crystal	space group	functional	result
Fe1 Rh2	I4$_1$/amd	DFT-r2SCAN	states at the Fermi level 0.85 per eV per atom
B1 Eu3 O9 W1	P6$_3$	DFT-r2SCAN	energy above hull 14 meV/atom; cohesive energy 6.25 eV/atom; density 7.68 g/cm³; formation energy with spin-orbit coupling -2.956 eV/atom
As1 I1 Se2 Sr4	P2/m	r²SCAN+rVV10	hole mass (along b) 0.27 m_e; hole mass (at 6° from [101]) 1.7 m_e; hole mass (at 7° from [10−1]) 4.3 m_e
Ag1 Au7 Ga2 Sb2	I4/mmm	DFT-r2SCAN	volume 21.2 Å³/atom